Calculated properties

Within r2SCAN on HSE06 geometries, P on Si's site next to interstitial H in zinc-blende SiGe (F-43m) (an ordered alloy, charge +1, spin 1/2, about C3v symmetry, nucleus: Ge with 4 Si at 2.39 to 2.40 Å, 8.27 Å from the atom with the most spin, mean of 3 alike) (remark: this charge is never the stable one; the isotropic part lacks core polarization) is found to have an a_iso(⁷³Ge) of -6.16 MHz and a ⁷³Ge axial hyperfine parameter b (defined by A∥ = a + 2b) of -0.28 MHz. V(Ge) in Ge-I (at the measured lattice, charge -1, spin 1/2, about Cs symmetry, nucleus: Ge with 3 Ge at 2.51 to 2.53 Å, 3.35 Å from the atom with the most spin) was studied in r2SCAN on HSE06 geometries (remark: probably depends on the cell's size; sensitive to the k-mesh; rough, as it's sensitive to the k-mesh; the isotropic part lacks core polarization), where its a_iso(⁷³Ge) equals -18.7 MHz and its ⁷³Ge axial hyperfine parameter b (defined by A∥ = a + 2b) equals 0.53 MHz. Within HSE06, N(O) in hexagonal GeO2 (charge +1, spin 1, about C1 symmetry, nucleus: Ge with 3 O at 1.71 to 1.72 Å and 1 N at 1.95 Å, 1.95 Å from the atom with the most spin) (remark: a lower, rearranged state exists; the isotropic part lacks core polarization) is found to have an a_iso(⁷³Ge) of 7.92 MHz and a ⁷³Ge axial hyperfine parameter b (defined by A∥ = a + 2b) of 0.23 MHz.